Simulation summary

formula & system & functional & remark & result \\
\hline
Al diffusion along the Σ19 (116)[1-10] symmetric tilt grain boundary in bcc Mo & - & RPBE & the same calculation in r2SCAN missed its lab check; may depend on the cell's width; a lower path may exist & activation energy including any defect formation (along [33-1]) 3.18 eV; activation energy in the easiest direction minus the bulk's -2.59 eV; activation energy in the easiest direction minus the bulk's, plus the segregation energy -3.17 eV \\
tantalum diffusion along the (001) Σ5 twist boundary in fcc Rh & - & PBEsol & the same calculation in r2SCAN missed its lab check & activation energy including any defect formation (along [310]) 2.06 eV; activation energy including any defect formation (along [-130]) 2.06 eV \\
V diffusion in bulk hcp Ru & - & r2SCAN & this method missed its lab check & activation energy including any defect formation 4.96 eV \\
W diffusion along the coincidence interface of Mo(001) with TiN(001) & matched at 8:9 surface cells, rotated by 45°, TiN strained by -0.7% and -0.7% & RPBE & the same calculation in r2SCAN missed its lab check; an idealized interface & activation energy including any defect formation (along [010]) 2.24 eV; activation energy including any defect formation (along [-100]) 2.24 eV; activation energy in the easiest direction minus the bulk's -1.98 eV; activation energy in the easiest direction minus the bulk's, plus the segregation energy -1.83 eV \\
diffusive transport of hafnium along the Σ3[1$\bar{1}$0](111) symmetric tilt GB in copper (fcc) & - & PBEsol & the same calculation in r2SCAN missed its lab check & activation energy including any defect formation (along [1-10]) 1.71 eV; activation energy including any defect formation (along [11-2]) 1.71 eV; activation energy in the easiest direction minus the bulk's -0.03 eV; activation energy in the easiest direction minus the bulk's, plus the segregation energy 0.01 eV \\
migration of F atoms along the symmetric Σ7 [$\bar{1}$11] tilt grain boundary on the (321) plane in fcc Ir & - & r2SCAN & this method missed its lab check & activation energy including any defect formation (along [-111]) 1.87 eV; activation energy including any defect formation (along [1-45]) 2.37 eV; activation energy in the easiest direction minus the bulk's -1.07 eV; activation energy in the easiest direction minus the bulk's, plus the segregation energy -2.72 eV \\
Si diffusion along the Σ7 (321)[-111] symmetric tilt grain boundary in bcc W & - & RPBE & the same calculation in r2SCAN missed its lab check & activation energy including any defect formation (along [-111]) 0.73 eV; activation energy including any defect formation (along [1-45]) 4.30 eV; activation energy in the easiest direction minus the bulk's -3.95 eV; activation energy in the easiest direction minus the bulk's, plus the segregation energy -5.15 eV \\
C diffusion along the coincidence interface of Ir(111) with Si-terminated 3C-SiC(111) & matched at 4:3 surface cells, rotated by 30°, SiC strained by 1.9% and 1.9% & r2SCAN & this method missed its lab check; an idealized interface & activation energy including any defect formation (along [-101]) 1.32 eV; activation energy including any defect formation (along [1-21]) 1.32 eV; activation energy in the easiest direction minus the bulk's -0.23 eV; activation energy in the easiest direction minus the bulk's, plus the segregation energy -1.13 eV \\
Si self-diffusion along the Σ9 (114)[1-10] symmetric tilt grain boundary in diamond-cubic Si & with charge 0 & PBEsol & not checked against measurements & activation energy including any defect formation (along [1-10]) 2.12 eV \\
Co diffusion along the coincidence interface of Ru(0001) with β-Si3N4(0001) & coincidence-site match of 25:3 surface cells, θ = 30°, Si$_{3}$N$_{4}$ strain 2.6%, 2.6% & RPBE & the same calculation in r2SCAN missed its lab check; an idealized interface & activation energy including any defect formation (along [2-1-10]) 3.02 eV; activation energy including any defect formation (along [01-10]) 3.02 eV; activation energy in the easiest direction minus the bulk's -1.57 eV; activation energy in the easiest direction minus the bulk's, plus the segregation energy -2.22 eV \\
diffusion of nitrogen along the Σ3 (112)[1$\bar{1}$0] symmetrical tilt grain boundary in body-centered cubic tantalum & - & RPBE & the same calculation in r2SCAN missed its lab check & activation energy including any defect formation (along [1-10]) 1.84 eV; activation energy including any defect formation (along [11-1]) 1.82 eV; activation energy in the easiest direction minus the bulk's 0.43 eV; activation energy in the easiest direction minus the bulk's, plus the segregation energy 0.05 eV \\